{"compound": "a free-standing (111) film of 8 cation layers cut from monoclinic (P21/c) HfO2", "system": "bare", "method": "r2SCAN+rVV10", "remark": "not checked against measurements", "average Bader charge per cation in cation layer 1 from each surface, both sides averaged [e]": 2.62, "average Bader charge per cation in cation layer 2 from each surface, both sides averaged [e]": 2.65, "average Bader charge per cation in cation layer 3 from each surface, both sides averaged [e]": 2.65, "average Bader charge per cation in cation layer 4 from each surface, both sides averaged [e]": 2.65}